Relaxed structures from a DFT study of these cases:
- Cu on In's site with added H near the interface of amorphous HfO2 on amorphous In2O3
- Cu on In's site near the interface of amorphous HfO2 on amorphous In2O3

They can include metastable forms and reference structures, such as a clean host or a free molecule. Learned potentials proposed many of the starting structures, and made any amorphous part.

A periodic cell (CuHf40In51O158, charge -2), relaxed in r2SCAN:
250
Lattice="11 0 0 0 11 0 0 0 26.2338" pbc="T T T"
O 10.901 9.525 0.036
Hf 5.431 5.62 0.246
Hf 7.7 8.227 0.209
O 5.892 9.543 0.19
O 9.514 7.18 0.255
O 10.966 4.626 0.434
In 9.825 0.26 0.623
O 1.082 0.874 0.552
O 3.801 6.633 0.614
O 7.737 0.897 0.728
In 1.745 5.789 0.779
O 2.709 3.754 0.989
O 2.841 9.738 1.137
In 5.736 0.414 1.349
In 0.761 2.933 1.363
O 3.789 1.35 1.576
In 4.406 8.428 1.603
O 6.455 7.382 1.711
O 8.687 9.374 1.659
O 9.901 2.025 1.855
In 7.94 2.959 2.009
O 5.554 4.725 2.023
In 10.704 8.408 1.954
O 1.51 7.399 2.213
In 2.15 0.209 2.462
O 6.111 2.093 2.598
In 4.198 3.175 2.657
O 1.042 4.867 2.871
O 8.258 4.865 2.878
O 5.552 10.1 3.049
O 0.214 10.252 3.081
O 1.367 2.017 3.241
In 7.435 9.166 3.292
In 6.489 5.998 3.427
O 4.288 7.532 3.544
In 10.138 5.358 3.59
O 9.995 7.47 3.739
In 10.277 1.478 3.879
In 2.379 6.53 3.893
O 8.26 2.143 4.058
O 3.514 4.607 4.157
In 6.344 1.031 4.499
O 2.702 10.573 4.464
O 4.299 2.106 4.568
In 1.611 3.654 4.618
O 7.16 7.614 4.563
O 10.47 3.481 4.712
O 7.968 10.561 4.709
In 4.285 9.088 4.997
In 0.855 9.653 5.064
O 6.427 5.032 5.353
O 2.297 8.101 5.433
O 10.745 0.523 5.645
In 8.313 3.6 5.582
O 1.323 5.609 5.61
O 9.254 5.49 5.69
In 8.989 7.52 5.657
In 4.795 3.75 5.804
O 5.114 10.851 5.965
In 3.204 0.93 6.068
O 6.645 2.447 6.155
O 1.818 2.559 6.376
O 10.386 8.918 6.425
In 9.035 10.593 6.508
O 4.746 8.018 6.797
In 10.826 4.855 7.011
In 6.087 6.333 7.074
In 2.662 6.721 7.092
O 4.236 5.234 7.233
O 7.645 7.816 7.279
O 9.63 3.061 7.383
In 0.358 1.585 7.526
O 4.223 2.346 7.454
O 1.872 10.858 7.51
In 5.998 1.234 7.71
O 7.43 10.689 7.744
O 1.649 4.95 8.174
O 10.331 6.535 8.157
In 5.936 9.189 8.191
O 10.16 0.071 8.34
O 7.374 5.079 8.498
In 0.385 9.181 8.547
In 3.084 3.589 8.649
O 1.815 7.672 8.721
O 4.669 10.852 8.854
In 8.527 7.005 9.013
O 5.909 7.254 9.246
In 8.527 3.379 9.328
O 6.888 1.957 9.445
O 1.562 2.129 9.352
In 2.667 0.244 9.504
In 0.736 5.969 9.745
O 9.62 8.807 9.684
O 10.321 4.334 9.848
In 8.715 10.833 9.899
O 6.829 9.876 10.144
O 4.26 4.293 10.184
In 6.056 5.285 10.186
O 1.345 9.937 10.427
In 5.686 0.608 10.685
O 9.399 1.773 10.687
Cu 6.229 8.143 10.932
In 0.272 2.88 11.035
O 8.15 6.931 11.05
O 3.707 0.954 11.204
O 7.569 4.161 11.267
O 1.573 4.596 11.432
O 0.385 7.054 11.464
In 9.649 8.218 11.81
O 3.311 7.096 11.861
In 1.885 8.551 11.885
In 3.557 5.055 12.041
O 9.042 10.233 12.043
O 5.688 6.118 12.142
O 6.757 0.98 12.362
In 8.201 2.501 12.403
O 0.984 1.616 12.708
O 6.135 8.845 12.655
O 10.109 3.701 12.846
In 7.78 5.707 12.762
In 3.119 1.846 12.952
In 0.222 5.484 13.01
O 4.365 3.439 13.134
O 0.224 9.022 13.304
In 10.575 10.985 13.282
Hf 4.72 7.657 13.444
O 3.254 9.124 13.423
In 7.344 10.299 13.414
O 9.48 6.818 13.468
O 9.276 1.502 14.013
O 7.077 3.169 14.133
O 1.441 4.035 14.243
O 3.984 5.792 14.24
O 3.759 0.859 14.634
Hf 0.101 2.651 14.61
O 6.881 5.621 14.607
Hf 5.319 4.146 14.829
O 0.78 6.482 14.797
O 8.731 9.297 14.773
In 2.363 10.26 14.882
O 0.625 0.523 15.109
O 6.918 0.313 15.244
O 5.698 7.998 15.16
Hf 10.398 7.983 15.215
Hf 2.421 5.524 15.609
Hf 7.935 2.2 15.665
O 9.629 3.641 15.657
O 1.177 8.848 15.82
O 3.494 3.756 15.958
O 9.095 6.577 16.249
Hf 6.856 6.863 16.235
Hf 4.893 0.604 16.346
O 5.865 2.603 16.326
O 3.722 9.909 16.546
O 9.23 0.848 16.634
O 0.873 2.459 16.599
O 3.232 7.011 16.617
Hf 8.155 10.109 16.604
O 5.574 5.324 16.677
O 9.929 9.117 17.018
Hf 9.308 4.83 17.27
Hf 0.123 0.806 17.445
O 1.658 4.984 17.432
Hf 2.4 8.538 17.413
O 7.164 8.518 17.42
O 8 3.28 17.488
O 6.361 10.999 17.614
O 3.591 1.229 17.731
Hf 2.539 3.114 17.68
Hf 6.202 4.037 18.016
O 7.548 5.684 18.234
O 0.736 7.431 18.17
O 1.241 10.29 18.194
O 4.36 3.519 18.581
O 10.517 4.496 18.807
O 8.528 10.192 18.863
O 1.437 1.679 18.982
Hf 10.256 8.67 19.001
O 10.031 1.556 19.052
Hf 6.521 9.694 19.11
Hf 1.218 5.812 19.349
O 3.139 9.004 19.345
Hf 2.864 0.135 19.426
O 5.798 7.879 19.529
O 2.082 3.873 19.689
O 3.17 6.184 19.701
O 9.037 7.315 19.812
O 4.924 10.756 19.902
Hf 0.175 2.967 20.126
O 6.128 4.498 20.109
Hf 7.143 6.439 20.193
Hf 8.92 0.57 20.439
Hf 4.054 3.719 20.537
O 10.512 10.022 20.468
O 7.189 1.815 20.591
Hf 4.01 7.625 20.622
O 0.466 7.552 20.651
O 3.631 1.733 20.809
O 7.159 10.265 21.051
O 0.269 4.994 21.191
O 9.551 2.52 21.335
O 8.425 5.191 21.291
O 1.963 10.759 21.28
Hf 5.595 0.808 21.511
O 5.498 6.61 21.621
Hf 7.445 3.513 21.807
Hf 9.874 6.607 21.846
Hf 0.88 9.147 21.862
O 1.055 2.52 22.011
O 3.18 4.753 22.017
O 7.827 7.641 21.969
O 5.361 2.887 22.142
O 2.774 8.019 22.166
O 9.248 0.193 22.412
O 10.015 8.579 22.706
O 4.262 10.954 22.735
Hf 2.48 1.114 22.834
Hf 8.024 9.595 22.893
Hf 1.289 4.506 23.028
Hf 10.228 1.828 23.273
O 6.499 4.762 23.254
O 0.556 6.489 23.267
Hf 6.612 6.773 23.415
O 6.779 0.311 23.528
O 8.2 2.759 23.477
Hf 4.452 4.429 23.615
O 6.177 8.809 23.65
O 0.803 0.592 23.774
O 3.002 2.854 23.834
O 9.078 6.335 23.877
O 1.176 9.032 23.919
O 10.723 3.706 24.017
Hf 2.662 7.318 24.14
O 4.666 6.418 24.171
O 2.511 5.26 24.482
Hf 5.057 10.322 24.535
Hf 10.468 7.904 24.731
O 8.592 9.081 24.821
O 3.142 0.465 24.865
O 3.551 8.953 24.944
O 9.391 1.157 25.022
Hf 7.456 1.792 25.089
In 9.385 4.83 25.35
O 4.953 3.932 25.527
O 6.927 6.58 25.501
O 5.489 1.188 25.555
Hf 1.823 10.129 25.61
O 1.261 7.346 25.673
In 3.546 2.289 25.874
O 7.881 3.587 26.144

A periodic cell (CuHf40In51O158, charge -2), relaxed in r2SCAN:
250
Lattice="11 0 0 0 11 0 0 0 26.2338" pbc="T T T"
O 9.527 7.153 0.241
Hf 7.723 8.134 0.2
O 5.835 9.486 0.234
Hf 5.567 5.514 0.309
O 10.982 4.579 0.391
O 3.879 6.479 0.507
O 1.041 0.862 0.569
In 1.803 5.698 0.562
In 9.833 0.246 0.657
O 7.728 0.85 0.728
O 2.702 3.696 0.987
O 2.784 9.711 1.096
In 5.716 0.371 1.38
In 0.737 2.93 1.424
In 4.31 8.321 1.41
O 3.769 1.307 1.596
O 6.461 7.201 1.585
O 8.671 9.346 1.634
O 9.855 2.02 1.919
In 10.743 8.342 1.88
O 1.534 7.262 2.038
In 7.901 2.972 2.059
O 5.591 4.624 2.085
In 2.101 0.181 2.451
O 6.115 2.033 2.621
In 4.2 3.1 2.696
O 0.996 4.777 2.891
O 8.256 4.892 2.868
O 0.203 10.187 3.034
O 5.578 10.196 3.188
O 1.324 1.985 3.293
In 7.471 9.306 3.292
In 6.468 6.004 3.437
O 4.284 7.511 3.384
In 10.126 5.36 3.596
O 10.056 7.479 3.706
In 2.372 6.479 3.757
In 10.219 1.538 3.961
O 8.207 2.223 4.152
O 3.51 4.554 4.152
O 7.129 7.682 4.429
O 2.667 10.633 4.498
In 6.343 1.052 4.61
O 4.377 2.065 4.652
In 1.59 3.639 4.653
O 10.437 3.507 4.832
In 4.24 9.097 4.829
O 7.942 10.587 4.853
In 0.782 9.651 5.031
O 2.246 8.107 5.207
O 6.439 5.084 5.415
O 1.34 5.639 5.55
In 8.916 7.617 5.546
O 10.681 0.541 5.697
In 8.308 3.682 5.706
O 9.248 5.598 5.675
In 4.815 3.784 5.828
O 5.09 10.706 6.12
In 3.222 0.905 6.157
O 6.702 2.453 6.309
O 1.848 2.59 6.426
O 10.317 8.955 6.434
O 4.593 7.97 6.657
In 8.95 10.606 6.668
In 2.68 6.793 6.93
In 10.836 5.099 6.968
O 7.596 7.958 7.126
O 4.19 5.253 7.237
In 6.017 6.419 7.201
O 4.221 2.386 7.447
In 0.309 1.697 7.537
O 9.738 3.312 7.564
O 1.86 10.943 7.615
In 5.659 9.444 7.923
In 6.028 1.512 8.022
O 7.379 10.853 8.065
O 1.581 5.045 8.157
O 1.459 7.733 8.288
O 10.09 0.231 8.386
In 0.37 9.44 8.544
In 2.966 3.619 8.556
O 7.263 5.209 8.589
O 9.931 6.125 8.591
O 4.676 0.041 9.02
In 8.248 7.358 9.053
O 5.99 7.803 9.161
O 1.484 2.17 9.366
In 9.06 4.148 9.481
In 2.66 0.361 9.643
O 9.569 8.982 9.625
In 0.94 6.237 9.737
O 6.522 2.381 9.809
In 8.605 10.994 9.997
O 4.102 4.09 10.164
In 6.081 4.507 10.184
O 1.43 9.878 10.404
O 9.363 2.035 10.607
O 10.774 4.6 10.567
O 2.781 6.827 10.834
O 6.692 10.133 10.863
In 5.5 0.899 10.99
O 8.026 7.34 11.114
Cu 5.936 8.186 11.08
In 0.394 2.704 11.196
O 3.508 1.098 11.433
O 7.871 4.434 11.366
O 0.307 7.126 11.501
O 5.633 6.092 11.582
In 9.677 8.359 11.781
In 1.978 8.454 11.842
In 3.677 5.298 11.917
O 1.931 4.06 11.983
O 9.072 10.376 12.013
In 8.284 2.689 12.454
O 6.754 1.271 12.573
In 7.472 6.134 12.715
In 0.057 5.427 12.778
O 0.87 1.43 12.88
O 10.215 3.591 13.039
In 2.934 2.388 13.053
O 4.612 3.631 13.122
O 5.925 8.599 13.069
In 7.179 10.286 13.139
O 0.249 9.043 13.293
O 9.394 6.854 13.441
O 3.199 8.914 13.446
In 10.354 10.905 13.541
O 9.179 1.541 14.073
O 3.867 6.029 14.057
O 7.254 3.574 14.289
O 1.595 3.79 14.489
O 6.447 6.162 14.549
O 3.594 1.005 14.563
O 0.732 6.35 14.61
Hf 4.671 7.953 14.58
O 8.816 9.397 14.598
Hf 0.103 2.568 14.686
In 2.252 10.349 14.656
Hf 5.394 4.282 14.82
O 6.849 0.305 15.145
Hf 10.438 7.95 15.059
O 0.513 0.458 15.264
Hf 2.387 5.483 15.467
Hf 7.909 2.162 15.644
O 9.667 3.55 15.748
O 1.222 8.758 15.66
O 6.282 8.463 15.783
O 3.632 3.877 15.972
O 3.86 9.707 15.988
Hf 4.887 0.568 16.134
O 9.161 6.457 16.237
O 5.877 2.555 16.272
O 3.417 7.128 16.283
Hf 8.046 10.007 16.447
Hf 7.14 6.82 16.48
O 9.114 0.754 16.612
O 0.858 2.401 16.716
O 5.74 5.326 16.738
O 10.003 9.229 16.856
Hf 9.364 4.686 17.32
Hf 2.346 8.505 17.283
Hf 0.084 0.699 17.423
O 1.733 5.044 17.355
O 8.017 3.169 17.543
O 6.223 10.682 17.477
O 3.631 1.114 17.599
Hf 2.574 3.104 17.618
O 7.801 8.326 17.779
O 1.493 10.338 17.905
Hf 6.229 3.936 18.02
O 0.716 7.462 18.094
O 7.648 5.58 18.283
O 4.401 3.357 18.574
O 10.608 4.443 18.804
Hf 9.97 8.578 18.798
O 8.5 10.33 18.819
O 10.066 1.55 19.045
O 1.501 1.609 19.014
O 3.211 8.995 19.15
Hf 6.58 9.652 19.11
Hf 2.923 0.114 19.348
Hf 1.228 5.807 19.322
O 5.837 7.812 19.372
O 2.128 3.863 19.612
O 3.177 6.204 19.585
O 9.076 7.165 19.89
O 4.964 10.694 19.916
Hf 0.246 2.901 20.121
O 6.119 4.442 20.098
Hf 7.15 6.378 20.205
O 10.526 9.883 20.232
Hf 8.946 0.57 20.418
Hf 4.082 3.64 20.523
Hf 4.029 7.643 20.488
O 7.21 1.774 20.591
O 0.515 7.405 20.608
O 3.671 1.674 20.8
O 7.189 10.224 21.055
O 0.3 4.894 21.184
O 1.955 10.708 21.218
O 9.589 2.465 21.345
O 8.434 5.11 21.288
Hf 5.623 0.752 21.526
O 5.485 6.631 21.508
Hf 0.861 9.069 21.711
Hf 7.454 3.462 21.827
Hf 9.919 6.503 21.814
O 1.097 2.446 21.992
O 3.197 4.7 21.982
O 7.806 7.578 21.975
O 2.795 8.034 22.033
O 5.378 2.827 22.156
O 9.341 0.096 22.368
O 10.022 8.501 22.616
O 4.27 10.907 22.734
Hf 2.486 1.043 22.809
Hf 8.051 9.538 22.869
Hf 1.324 4.429 23.009
O 6.471 4.762 23.196
O 0.664 6.452 23.188
Hf 10.241 1.766 23.283
Hf 6.5 6.786 23.362
O 6.8 0.291 23.525
O 8.217 2.744 23.505
Hf 4.45 4.382 23.611
O 6.163 8.812 23.63
O 0.83 0.58 23.825
O 3 2.808 23.81
O 1.165 9.025 23.803
O 9.225 6.263 23.872
O 10.757 3.641 23.996
O 4.577 6.42 23.974
Hf 2.635 7.297 24
O 2.503 5.218 24.498
Hf 5.045 10.294 24.541
Hf 10.479 7.862 24.664
O 8.588 8.995 24.777
O 3.152 0.429 24.865
O 3.525 8.909 24.901
O 9.383 1.109 25.025
Hf 7.449 1.748 25.109
In 9.395 4.743 25.315
O 6.92 6.535 25.396
O 4.972 3.892 25.511
Hf 1.781 10.095 25.536
O 5.486 1.141 25.571
O 1.276 7.358 25.586
In 3.534 2.251 25.875
O 7.843 3.58 26.165
O 10.882 9.502 26.222

A periodic cell (CuHf40In51O158, charge -1, net moment 1 μB), relaxed in r2SCAN:
250
Lattice="11 0 0 0 11 0 0 0 26.2338" pbc="T T T"
O 10.907 9.533 0.035
Hf 7.714 8.225 0.218
O 5.886 9.548 0.194
Hf 5.445 5.631 0.284
O 9.522 7.205 0.267
O 10.993 4.626 0.401
In 9.85 0.283 0.615
O 1.088 0.881 0.561
O 3.81 6.638 0.626
O 7.752 0.912 0.721
In 1.75 5.804 0.761
O 2.72 3.765 0.994
O 2.841 9.735 1.132
In 5.747 0.43 1.348
In 0.77 2.958 1.398
O 3.79 1.351 1.574
In 4.417 8.44 1.608
O 6.46 7.363 1.704
O 8.679 9.4 1.67
O 9.914 2.036 1.862
In 7.949 2.952 2.02
In 10.689 8.425 1.968
O 5.547 4.742 2.058
O 1.48 7.388 2.214
In 2.148 0.207 2.465
O 6.105 2.114 2.592
In 4.184 3.182 2.661
O 1.011 4.853 2.864
O 8.24 4.829 2.971
O 5.607 10.151 3.069
O 0.207 10.264 3.11
O 1.376 2.018 3.273
In 7.471 9.186 3.327
In 6.481 6.009 3.463
In 10.136 5.394 3.62
O 4.276 7.577 3.558
O 9.922 7.501 3.746
In 10.281 1.465 3.888
In 2.372 6.549 3.894
O 8.25 2.082 4.051
O 3.485 4.624 4.166
In 6.322 1.023 4.499
O 2.698 10.578 4.476
O 4.299 2.126 4.563
In 1.575 3.678 4.641
O 7.113 7.64 4.578
O 10.432 3.475 4.703
O 7.912 10.519 4.841
In 4.285 9.094 5.058
In 0.838 9.677 5.113
O 6.415 5.066 5.407
O 2.278 8.114 5.432
In 8.301 3.608 5.534
O 1.257 5.639 5.587
O 10.687 0.513 5.673
O 9.238 5.506 5.698
In 8.92 7.529 5.701
In 4.796 3.776 5.795
O 5.111 10.876 5.991
In 3.192 0.952 6.053
O 6.663 2.438 6.162
O 1.795 2.597 6.414
O 10.346 8.91 6.453
In 8.973 10.578 6.606
O 4.685 8.045 6.885
In 10.772 4.921 7.047
In 2.642 6.753 7.094
O 4.186 5.237 7.233
In 6.022 6.35 7.191
O 7.596 7.843 7.315
O 4.207 2.368 7.405
O 9.63 3.066 7.371
In 0.324 1.567 7.518
O 1.864 10.884 7.478
In 5.965 1.278 7.733
O 7.411 10.748 7.982
O 1.601 5.006 8.148
O 10.158 6.469 8.315
O 10.123 0.064 8.37
In 5.879 9.196 8.381
In 2.96 3.557 8.549
O 7.34 5.018 8.525
In 0.304 9.184 8.566
O 1.698 7.679 8.664
O 4.646 10.914 8.87
In 8.32 7.008 9.146
O 1.509 2.099 9.344
In 8.658 3.358 9.307
O 5.972 7.305 9.311
In 2.63 0.253 9.504
O 6.611 2.287 9.5
O 9.558 8.81 9.712
In 0.726 5.98 9.771
O 10.446 4.245 9.874
In 8.64 10.736 9.971
In 6.038 4.515 10.118
O 4.064 4.069 10.189
O 1.319 9.936 10.39
O 6.653 9.856 10.424
O 9.316 1.714 10.636
In 5.611 0.698 10.711
In 0.332 2.829 11.095
O 3.638 0.944 11.248
O 8.103 7.093 11.189
O 3.515 7.301 11.244
Cu 5.706 7.811 11.164
O 7.801 4.14 11.266
O 1.629 4.667 11.512
O 0.451 7.09 11.49
O 5.738 5.806 11.76
In 9.704 8.22 11.838
In 2.015 8.55 11.779
In 3.651 5.348 11.926
O 8.903 10.189 12.084
O 6.688 1.003 12.415
In 8.214 2.47 12.397
In 7.67 5.775 12.724
O 1.041 1.649 12.774
In 3.123 2.074 12.894
O 10.187 3.653 12.853
In 0.223 5.48 12.998
O 5.795 8.531 12.98
O 4.389 3.633 13.125
O 0.21 9.023 13.308
In 7.086 10.118 13.26
O 9.503 6.764 13.497
O 3.112 9.061 13.504
In 10.21 10.795 13.608
O 9.238 1.56 14.016
O 7.148 3.358 14.135
O 3.992 6.027 14.157
O 1.484 4.062 14.288
Hf 0.134 2.647 14.546
O 3.67 0.963 14.564
O 6.734 5.905 14.575
Hf 4.511 8.027 14.567
O 8.787 9.358 14.672
In 2.209 10.421 14.738
Hf 5.375 4.257 14.784
O 0.808 6.484 14.797
O 6.879 0.313 15.139
O 0.486 0.547 15.157
Hf 10.447 7.961 15.173
Hf 2.443 5.505 15.535
Hf 7.927 2.178 15.628
O 6.189 8.411 15.622
O 9.655 3.593 15.656
O 1.174 8.893 15.747
O 3.575 3.821 15.924
O 3.823 9.763 16.084
Hf 4.903 0.595 16.187
O 5.887 2.586 16.265
O 9.174 6.499 16.273
O 3.366 7.207 16.284
Hf 7.1 6.818 16.412
Hf 8.06 10.03 16.518
O 9.148 0.775 16.594
O 0.914 2.473 16.587
O 5.664 5.343 16.704
O 9.958 9.175 16.939
Hf 9.369 4.721 17.28
Hf 2.353 8.588 17.33
Hf 0.108 0.82 17.402
O 1.799 5.073 17.402
O 8.019 3.211 17.488
O 6.251 10.745 17.491
O 3.627 1.146 17.619
Hf 2.583 3.124 17.645
O 7.591 8.367 17.709
Hf 6.231 3.989 18.005
O 1.426 10.396 17.97
O 0.762 7.487 18.116
O 7.628 5.613 18.25
O 4.408 3.412 18.568
O 10.623 4.484 18.766
O 8.523 10.31 18.827
Hf 10.107 8.626 18.91
O 10.069 1.597 19.019
O 1.494 1.694 18.96
Hf 6.578 9.671 19.126
O 3.189 9.044 19.21
Hf 1.249 5.846 19.347
Hf 2.919 0.159 19.394
O 5.811 7.862 19.464
O 2.137 3.905 19.644
O 3.189 6.253 19.633
O 9.056 7.246 19.868
O 4.965 10.746 19.908
Hf 0.241 2.964 20.123
O 6.123 4.498 20.088
Hf 7.141 6.425 20.211
O 10.544 9.979 20.32
Hf 8.952 0.603 20.411
Hf 4.093 3.691 20.53
O 7.216 1.818 20.576
O 0.481 7.511 20.607
Hf 4.029 7.679 20.569
O 3.662 1.721 20.797
O 7.197 10.264 21.051
O 0.303 4.972 21.167
O 1.967 10.753 21.237
O 9.595 2.513 21.322
O 8.438 5.166 21.285
Hf 5.635 0.793 21.526
O 5.488 6.652 21.582
Hf 7.459 3.506 21.816
Hf 9.896 6.578 21.838
Hf 0.876 9.131 21.795
O 1.102 2.509 21.989
O 3.211 4.745 21.987
O 7.822 7.62 21.975
O 5.388 2.873 22.14
O 2.774 8.05 22.104
O 9.316 0.163 22.368
O 10.022 8.563 22.659
O 4.276 10.949 22.727
Hf 2.501 1.099 22.823
Hf 8.051 9.592 22.881
Hf 1.322 4.494 23.014
O 6.493 4.785 23.222
O 0.606 6.489 23.227
Hf 10.253 1.815 23.263
Hf 6.575 6.8 23.415
O 6.802 0.326 23.505
O 8.228 2.773 23.478
Hf 4.457 4.435 23.619
O 6.183 8.834 23.631
O 0.83 0.606 23.783
O 3.018 2.852 23.821
O 9.138 6.327 23.885
O 1.167 9.043 23.878
O 10.754 3.694 23.989
O 4.642 6.444 24.117
Hf 2.649 7.328 24.088
O 2.527 5.263 24.466
Hf 5.06 10.325 24.538
Hf 10.476 7.907 24.718
O 8.601 9.068 24.807
O 3.157 0.467 24.866
O 3.545 8.957 24.912
O 9.396 1.14 24.999
Hf 7.468 1.797 25.089
In 9.412 4.799 25.323
O 5.503 1.196 25.545
O 4.962 3.956 25.533
O 6.912 6.599 25.486
O 1.274 7.361 25.648
Hf 1.826 10.126 25.594
In 3.55 2.295 25.875
O 7.901 3.59 26.148

A periodic cell (CuHf40In51O158, charge +1, net moment 1 μB), relaxed in r2SCAN:
250
Lattice="11 0 0 0 11 0 0 0 26.2338" pbc="T T T"
O 10.896 9.512 0.032
Hf 7.718 8.183 0.229
Hf 5.486 5.549 0.277
O 9.52 7.192 0.289
O 5.847 9.509 0.256
O 10.97 4.586 0.417
In 9.843 0.256 0.616
O 1.089 0.855 0.563
O 3.819 6.529 0.576
O 7.748 0.883 0.733
In 1.753 5.737 0.687
O 2.722 3.712 0.993
O 2.807 9.704 1.135
In 5.752 0.38 1.389
In 0.774 2.915 1.383
In 4.35 8.348 1.477
O 3.8 1.304 1.596
O 6.469 7.295 1.696
O 8.658 9.372 1.701
O 9.922 2.001 1.875
In 10.69 8.388 1.934
In 7.953 2.882 2.013
O 5.566 4.67 2.054
O 1.468 7.324 2.151
In 2.15 0.18 2.467
O 6.12 2.068 2.63
In 4.21 3.109 2.681
O 1.022 4.817 2.882
O 8.265 4.732 3.021
O 0.203 10.244 3.101
O 5.645 10.2 3.232
O 1.384 1.99 3.277
In 6.52 5.942 3.421
In 7.47 9.147 3.362
O 4.237 7.551 3.458
In 10.151 5.385 3.605
In 2.363 6.5 3.829
O 9.95 7.501 3.756
In 10.312 1.434 3.894
O 8.273 1.982 4.074
O 3.514 4.525 4.171
O 2.698 10.58 4.513
In 6.365 0.953 4.556
O 4.379 1.989 4.641
In 1.582 3.641 4.638
O 7.103 7.561 4.572
O 10.438 3.453 4.751
In 4.248 9.064 4.934
O 7.88 10.4 4.991
In 0.805 9.637 5.067
O 6.422 4.966 5.371
O 2.247 8.09 5.361
In 8.317 3.58 5.483
O 1.284 5.621 5.561
O 10.712 0.51 5.701
O 9.207 5.524 5.664
In 8.931 7.559 5.692
In 4.795 3.699 5.804
In 3.236 0.885 6.139
O 6.736 2.357 6.222
O 5.113 10.667 6.224
O 1.878 2.592 6.417
O 10.351 8.929 6.487
O 4.628 7.907 6.749
In 8.986 10.604 6.692
In 10.754 4.986 6.985
In 6.052 6.317 7.035
In 2.642 6.735 7.031
O 4.199 5.197 7.22
O 7.51 7.909 7.246
O 9.648 3.155 7.436
In 0.348 1.659 7.494
O 4.24 2.348 7.475
O 1.905 10.917 7.589
In 6.046 1.388 7.903
In 5.709 9.328 8.004
O 1.554 5.031 8.131
O 7.449 10.774 8.233
O 10.069 6.491 8.288
O 10.185 0.165 8.369
In 2.975 3.631 8.524
In 0.42 9.297 8.534
O 7.275 5.211 8.557
O 1.711 7.696 8.611
O 4.725 0.01 9.031
In 8.266 7.212 9.109
O 1.491 2.213 9.339
In 8.687 3.554 9.343
O 5.983 7.759 9.368
In 2.652 0.407 9.584
O 6.652 2.45 9.599
In 0.677 6.074 9.707
O 9.617 8.913 9.662
In 8.822 10.909 9.992
O 10.409 4.418 10.067
In 6.017 4.555 10.118
O 4.035 4.25 10.164
O 1.358 10.019 10.389
O 9.362 1.882 10.635
In 5.52 0.792 10.88
In 0.36 2.89 11.111
O 3.587 7.47 11.122
O 6.245 9.779 11.124
O 8.05 7.32 11.168
Cu 5.739 7.989 11.216
O 3.566 1.21 11.318
O 7.732 4.325 11.353
O 1.675 4.738 11.54
O 0.546 7.168 11.457
O 5.7 6.111 11.578
In 9.781 8.296 11.781
In 2.03 8.681 11.812
In 3.654 5.45 11.938
O 8.954 10.255 12.01
O 6.846 1.085 12.355
In 8.269 2.628 12.434
In 7.608 6.017 12.715
O 0.975 1.631 12.77
O 10.209 3.699 12.897
In 0.221 5.517 12.945
In 3.015 2.297 13.043
O 4.498 3.727 13.066
O 5.912 8.272 13.071
In 7.081 10.112 13.164
O 0.279 9.086 13.259
O 9.524 6.837 13.413
O 3.217 9.135 13.465
In 10.237 10.839 13.58
O 9.258 1.583 14.019
O 3.875 6.109 14.066
O 7.164 3.303 14.19
O 1.608 3.944 14.214
O 6.68 5.863 14.54
O 3.665 1.007 14.563
Hf 0.132 2.64 14.571
O 8.834 9.363 14.598
Hf 4.469 8.041 14.651
In 2.223 10.442 14.728
Hf 5.428 4.193 14.81
O 0.761 6.388 14.798
O 6.879 0.261 15.081
O 0.496 0.544 15.167
Hf 10.445 7.951 15.155
Hf 2.446 5.466 15.509
O 6.242 8.4 15.547
Hf 7.948 2.118 15.652
O 9.664 3.561 15.678
O 1.198 8.857 15.695
O 3.603 3.807 15.9
O 3.835 9.73 16.054
Hf 4.914 0.591 16.179
O 9.141 6.449 16.207
O 5.899 2.534 16.281
O 3.387 7.167 16.293
Hf 7.108 6.779 16.407
Hf 8.049 9.967 16.465
O 9.16 0.703 16.585
O 0.928 2.476 16.583
O 5.692 5.295 16.698
O 9.914 9.041 16.907
Hf 9.367 4.7 17.288
Hf 2.337 8.56 17.33
Hf 0.117 0.823 17.406
O 1.822 5.049 17.384
O 8.034 3.173 17.505
O 6.279 10.744 17.461
O 3.615 1.106 17.6
Hf 2.597 3.103 17.65
O 7.505 8.338 17.666
Hf 6.253 3.955 18.029
O 1.379 10.349 17.963
O 0.778 7.452 18.092
O 7.639 5.594 18.247
O 4.423 3.373 18.563
O 10.637 4.465 18.754
O 8.549 10.243 18.817
O 1.499 1.671 18.948
Hf 10.143 8.614 18.927
O 10.066 1.578 19.014
Hf 6.584 9.66 19.108
O 3.194 9.03 19.182
Hf 1.263 5.818 19.339
Hf 2.923 0.136 19.395
O 5.817 7.86 19.478
O 2.147 3.88 19.632
O 3.197 6.235 19.623
O 9.048 7.258 19.852
O 4.971 10.734 19.89
Hf 0.24 2.943 20.124
O 6.128 4.481 20.087
Hf 7.142 6.416 20.219
O 10.554 9.975 20.338
Hf 8.957 0.568 20.41
Hf 4.101 3.667 20.527
O 7.221 1.797 20.573
O 0.477 7.503 20.579
Hf 4.032 7.664 20.561
O 3.665 1.695 20.791
O 7.201 10.242 21.043
O 0.308 4.948 21.154
O 1.978 10.726 21.232
O 9.598 2.484 21.323
O 8.449 5.146 21.271
Hf 5.638 0.773 21.518
O 5.482 6.629 21.571
Hf 7.47 3.485 21.815
Hf 9.902 6.557 21.832
Hf 0.881 9.111 21.798
O 1.105 2.481 21.981
O 3.211 4.718 21.981
O 7.82 7.59 21.983
O 5.391 2.852 22.132
O 2.777 8.038 22.094
O 9.306 0.141 22.373
O 10.02 8.538 22.658
O 4.282 10.925 22.728
Hf 2.504 1.077 22.818
Hf 8.048 9.568 22.885
Hf 1.327 4.468 23.003
O 6.496 4.767 23.213
O 0.629 6.474 23.193
Hf 10.253 1.785 23.265
Hf 6.55 6.783 23.41
O 6.8 0.307 23.513
O 8.23 2.761 23.488
Hf 4.46 4.402 23.608
O 6.177 8.817 23.645
O 0.832 0.578 23.784
O 3.025 2.822 23.816
O 9.176 6.294 23.894
O 1.166 9.021 23.875
O 10.766 3.662 23.987
O 4.626 6.415 24.087
Hf 2.645 7.301 24.072
O 2.515 5.231 24.474
Hf 5.051 10.306 24.538
Hf 10.47 7.878 24.71
O 8.59 9.035 24.812
O 3.158 0.439 24.865
O 3.541 8.921 24.937
O 9.391 1.122 25.006
Hf 7.459 1.766 25.086
In 9.408 4.738 25.303
O 4.978 3.899 25.514
O 6.912 6.57 25.473
O 5.505 1.146 25.573
O 1.26 7.327 25.628
Hf 1.809 10.111 25.58
In 3.56 2.258 25.876
O 7.878 3.57 26.159
